First-principles data

Calculations on Hg4SSe2Te in Pmm2 with r²SCAN yield a calculated HOMO-LUMO gap of 0.000 eV.